Within GFN1-xTB (tight binding), GeSi4C5 (Cm, monoclinic) is found to have a cell volume per atom of 11 Å³/atom. Ta3Mo2 (Fmmm, orthorhombic) was studied in DFT-PBEsol, where its ρ equals 14.66 g/cc, its nearest-neighbor distance averaged over all atoms equals 2.719 Å, its lattice constant a equals 3.206 Å, its unit cell dimension b equals 4.607 Å, its c equals 22.54 Å and its average distance from the Ta site to its 8 nearest neighbors equals 2.809 Å.